Computed values

crystal	symmetry	case	theory	electron m*_cond at n = 10²⁰ cm⁻³ and 600 K [m_0]	n-type Fermi surface complexity factor N_v*K* at 10²⁰ cm⁻³ and 600 K	doping-optimised n-type power factor along the most favourable axis at 600 K for a 10 fs scattering time [μW/(cm K²)]	conductivity effective mass at a hole concentration of 10²⁰ cm⁻³ and 600 K [m_0]	complexity factor (p-type, 10²⁰ carriers/cm³, 600 K)	doping-optimized p-type power factor along the most favorable axis at 600 K for a 10 fs scattering time [μW/(cm K²)]
rhombohedral antimony tritelluride	-	temperature: 600, doping: 20	r2SCAN meta-GGA	0.21	5.6	77.3	0.14	12.1	59.0
UO₂Br₂ (uranyl dibromide)	I4/mmm, No. 139	temperature: 600, doping: 20	r2SCAN meta-GGA	7.55	0.3	12.8	1.41	0.8	15.4